Formula, Space group, System, Functional, Remark, Formation energy from the elements [eV atom⁻¹]
CuRb3O2, R-3c, -, DFT-PBE, -, -1.00
Mo2FeCsO8, P-3m1, -, DFT-PBEsol, -, -1.93
SnPb3, Fm-3m, -, PET-OMat-S (machine-learned potential), -, 0.04
Pb3C2Ge, P3m1, -, DFT-r2SCAN, doubtful: it includes the strain energy of another functional's geometry, 1.14
TiZrWS6, -, two-dimensional crystal, MACE-MPA-0 (machine-learned potential), -, -1.10
SnSi2Ge3, I-4m2, -, DFT (LDA), doubtful: it includes the strain energy of another functional's geometry, 0.06
Ni2Cu3Rh3, R-3m, -, revPBE, doubtful: it includes the strain energy of another functional's geometry, 0.18
Cu2SSe, P3m1, -, revPBE, doubtful: it includes the strain energy of another functional's geometry, -0.06
CrTiZrN3, P3m1, -, DFT-PBE, not the ground state; doubtful: it includes the strain energy of another functional's geometry, -1.34
Ti2SrSnO6, Fm-3m, -, MACE-MPA-0 (machine-learned potential), -, -2.83
Ag2BeSiC2, P-6m2, -, rev-vdW-DF2, -, 0.60
B2NP, P-6m2, -, rev-vdW-DF2, -, 0.11